Calculated properties

| Crystal | Space group | measured | Functional | Isotropic shear modulus [GPa] | Isotropic Young's modulus [GPa] | Isotropic Poisson's ratio | Elastic constant C11 [GPa] | Elastic constant C12 [GPa] | Elastic constant C13 [GPa] |
|---|---|---|---|---|---|---|---|---|---|
| cubic LiIn | Fd$\bar{3}$m, no. 227 | C11 = 55.89 GPa (single crystal, 293 K, ultrasonic), C12 = 41.69 GPa (single crystal, 293 K, ultrasonic) | r2SCAN+rVV10 | 20.8 | 53.5 | 0.284 | 51.7 | 36.2 | 36.2 |